Simulation summary

Within LDA on r²SCAN+rVV10 geometries, a free-standing (001) slab of monoclinic (P21/c) ZrO2 with 6 cation layers (2×1 lateral cell (54 Å²), no adsorbates, 1 substitutional Al at Zr sites and 1 H_i, dopants in the subsurface cation layer) (remark: the same calculation in r2SCAN+rVV10 missed its lab check) is found to have a segregation energy from the film's middle (negative if favorable) of -0.740 eV per Al. Within r²SCAN+rVV10, a free-standing (001) film of 6 cation layers cut from antipolar orthorhombic (Pbca) HfO2 (indexed on a 10.0 × 5.2 × 5.0 Å cell, bare, doped with 2 Al for Hf and 1 O vacancy per 52 Å² cell, dopants in the outermost cation layer) (remark: this method missed its lab check; the doped film is only metastable with the dopants in the middle) is found to have a segregation energy from the film's middle (negative if favorable) of -1.437 eV per Al.